Simulation summary

Ge (Fd-3m) doped with 0.781 at.% substitutional P (3.4×10²⁰ cm⁻³), periodically doped with neutral impurities, r2SCAN cell parameters from before doping, excluding SOC, CB edge read at the L point by HSE06 on r2SCAN geometries (remark: not checked against measurements; the Fermi level is uncertain; the sampled k-points may miss some valleys) => E_F − E_CBM 0.271 eV